HSE06 ΔSCF on r²SCAN+rVV10 geometries predicts that a surface Hf atom (bonded to 5 O and N, and to O of the adsorbate; 1.2 Å below the adsorbate-free surface's top heavy atom) beside reacted hexafluoroacetylacetone (enol) (split into C5HF6O2 (on Hf) and H (on O)) on aminated monoclinic HfO2(001), with 3.8 bridging NH2 and 3.8 bridging OH per nm² (coverage 0.95 per nm²) (remark: its lab check passed, but had no case like this; the surface is metastable, as it has a lower form; other products may be lower; less sure for a transition metal in a compound) has a XPS chemical shift of Hf 4f7/2 from the substrate component of 0.30 eV.